hexagonal La2O3 (P-3m1), Si on La's site next to a vacancy of La, charge -1, spin 1/2, about C1 symmetry, nucleus: La with 7 O at 2.26 to 2.93 Å, 2.51 Å from the atom with the most spin / DD-PBE0 on HSE06 geometries (remark: this charge is never the stable one; the isotropic part lacks core polarization) / ¹³⁹La Fermi contact hyperfine coupling: -15.4 MHz / ¹³⁹La dipolar hyperfine term A_dip (A∥ = A_iso + 2A_dip): 2.18 MHz
ferroelectric orthorhombic HfO2, La-Mg pair (La_{Hf}–Mg_{Hf}), charge 0, spin 1/2, about C1 symmetry, nucleus: La with 8 O at 2.19 to 2.99 Å, part of the defect, 4.04 Å from the atom with the most spin / PBEsol on HSE06 geometries (remark: the electron may be partly the host's own; the isotropic part lacks core polarization) / ¹³⁹La Fermi contact hyperfine coupling: -1.81 MHz / ¹³⁹La dipolar hyperfine term A_dip (A∥ = A_iso + 2A_dip): 2.62 MHz